Compound  System  Functional  Remark  Result
free-standing (001) slab of polar orthorhombic (Pca21) HfO2 with 8 cation layers  polar along c, F⁻ addition (positive face) paired with O-to-F exchange (negative face), 1 of each per cell, in-plane area 26 Å²  LDA on r2SCAN+rVV10 geometries  not checked against measurements  surface energy γ (mean of both faces, relative to the crystal and free HF and H2O at 0 K) 1.25 J/m²; relative energy (references: monoclinic P21/c bulk, free HF and free H2O, 0 K) 304.2 meV per cation; energy of the parent bulk crystal relative to the bulk monoclinic (P21/c) phase 48.6 meV per cation; vacuum-level shift on going from the negatively to the positively polarised face -0.77 eV
free-standing (112) slab of tetragonal (P42/nmc) Hf0.5Zr0.5O2 with 8 cation layers  3 NH3 adsorbed on each side of the slab per 37 Å² cell, Hf and Zr on alternating planes, indexed to a 3.6 × 3.6 × 5.2 Å bulk cell  LDA on r2SCAN+rVV10 geometries  not checked against measurements; it may have no barrier to the lower form; only metastable  surface energy γ (mean of both faces, relative to the crystal and free NH3 at 0 K) 0.17 J/m²; E_form from bulk monoclinic P21/c and free molecular NH3 at 0 K 134.4 meV per cation
unsupported 5-cation-layer ZrO2 (-111) slab cleaved from the monoclinic P21/c phase  HF adsorbed on both faces, 4 per 44 Å² on each  PBEsol on r2SCAN+rVV10 geometries  not checked against measurements  surface energy γ (mean of both faces, relative to the crystal and free HF at 0 K) -1.00 J/m²; E_form from bulk monoclinic P21/c and free molecular HF at 0 K -276.5 meV per cation; binding energy per adsorbed HF relative to the pristine film (negative for favorable binding) -1.441 eV
free-standing (112)-oriented anatase TiO2 film (I41/amd, 6 cation layers thick)  H2O adsorbed on both faces, 2 per 29 Å² on each  LDA on r2SCAN+rVV10 geometries  the same calculation in r2SCAN+rVV10 missed its lab check  surface energy γ (mean of both faces, relative to the crystal and free H2O at 0 K) -0.62 J/m²; binding energy per adsorbed H2O relative to the pristine film (negative for favorable binding) -1.552 eV